First-principles data

tetragonal Pb2MoWO8 in I-4; WC (remark: doubtful: it includes the strain energy of another functional's geometry); mixing energy relative to PbWO4 and PbMoO4 in the I41/a structure 0.209 meV atom⁻¹